First-principles data

At the HSE06 hybrid DFT level, Ir3AgCu4 (Cm) (-1% biaxial strain in the (001) plane) shows a density of states within about 0.2 eV of the Fermi level of 0.702 states/eV per atom.
At the DFT-LDA level, Sr2V2O5 (No. 47) shows a density of states within about 0.2 eV of the Fermi level of 0.490 states/eV per atom and a largest spin moment on one atom of 0.034 μB.
At the GGA-PBEsol level, BaAuLiGe2 (No. 119) shows a density of states within about 0.2 eV of the Fermi level of 0.409 states/eV per atom.
At the rVV10+SOC level, NbCoSe2 (No. 115) ((001) biaxial strain, ε∥ = +3.6%, ε⊥ = 0) shows a density of states within about 0.2 eV of the Fermi level of 0.841 states/eV per atom, a largest spin moment on one atom of 0.881 μB and a largest orbital moment on one atom, in size of 0.037 μB.
According to HSE06 hybrid DFT, CePtSi (No. 109) (at a pressure of 1.5 GPa) has a density of states within about 0.2 eV of the Fermi level of 0.780 states/eV per atom.
At the SCAN level, KNbSe3 (No. 221) shows a density of states within about 0.2 eV of the Fermi level of 0.449 states/eV per atom.
At the optB88-vdW level, PtTa2Te5Se (Cm) shows a density of states within about 0.2 eV of the Fermi level of 0.218 states/eV per atom.
According to optB86b-vdW, Ti2Co4NiIr (No. 123) (using the Ti2Co4IrPt cell parameters) has a density of states within about 0.2 eV of the Fermi level of 1.291 states/eV per atom, a spin polarisation near the Fermi level of -20.16 % and a largest spin moment on one atom of 0.317 μB.